When SrCu3O4 in Cmmm (-1% uniaxial strain along [010]) is calculated with PBEsol, the density of states N(E) averaged over approximately E_F ± 0.2 eV is 0.319 states/eV per atom, the spin polarization near the Fermi level is -0.29 % and the maximum site-projected spin moment is 0.164 μB.